crystal	space group	system	method	result
MnGeO₄	Cmmm	-	r2SCAN+U	magnetic moment 0.00 μB per atom
K₂Ti₂O₅	C2/c	-	r2SCAN+U	density 3.24 g/cm³; energy above competing phases 45 meV/atom
LiBeH₃	P-1	-	G0W0@r2SCAN, before the exciton	calculated band gap by G0W0, before the exciton 7.71 eV
LiEuCu₂P₂	P-3m1	-	r2SCAN	bulk modulus 87 GPa
CsZnCl3	Pm-3m	-	r2SCAN+rVV10	formation energy -1.81 eV per atom
TlCuS	P4/nmm	-	r2SCAN	magnetic moment 0.00 μB per atom
Pb₂WO₅	C2/m	-	r2SCAN+U	volume 17.6 Å³ per atom
PdPb₇	I4/m	-	r2SCAN	density 11.06 g/cm³; energy above competing phases 13 meV/atom; cohesive energy 3.06 eV/atom; states at Fermi level 0.47 per eV per atom
La₂Co	P-3m1	-	r2SCAN	formation energy -0.01 eV per atom
Rb3Mo7S14F3	R3	no spin	r2SCAN+rVV10	shear modulus 17.3 GPa; Young's modulus 45 GPa
LuMn₆Al₆	Imm2	-	r2SCAN	calculated band gap 0.00 eV
Ag₂GeS₃	Cmc2₁	-	r2SCAN	electronic permittivity 7.18; lowest optical vibration at Γ 26 cm⁻¹; highest vibration at Γ, with the longitudinal shift 438 cm⁻¹
LiTl2VBr6	C2/m	-	r2SCAN+rVV10	volume 28.1 Å³ per atom
HfVF₆	Fm-3m	-	r2SCAN	bulk modulus 85 GPa
BiVO₄	P6₄22	-	PBE	calculated least direct gap 2.47 eV
ScMgAl₂B₂C₂	P3m1	-	r2SCAN	shear modulus 104 GPa; Young's modulus 256 GPa